At the r2SCAN+rVV10 shifted to the HSE06 gap level, Lu(SH)S (Cmc21) shows a static refractive index n(0) of 2.15, an electronic part of the relative permittivity (ε_el) of 4.62, an index of refraction at 589 nm of 2.24, an optical birefringence (λ → ∞) of 0.149, an optical anisotropy Δn (589 nm) of 0.192 and an Abbe number of 17. At the r2SCAN shifted to the HSE06 gap level, ZnTiWO6 (P-31c) shows a static refractive index n(0) of 2.31, an electronic part of the relative permittivity (ε_el) of 5.36, an index of refraction at 589 nm of 2.40, an optical birefringence (λ → ∞) of 0.189, an optical anisotropy Δn (589 nm) of 0.206 and an Abbe number of 20.